First-principles data

1. RhZn3 [P63/mmc]: DFT (r2SCAN) resistivity–mean free path product along the worst axis 11.6 ×10⁻¹⁶ Ω m²